Computed values

HSE06 gives Ni6MnFe5 (Cm) (remark: doubtful: it includes the strain energy of another functional's geometry) a mixing energy relative to NiFe and NiMn in the P2/m structure of -33.02 meV atom⁻¹.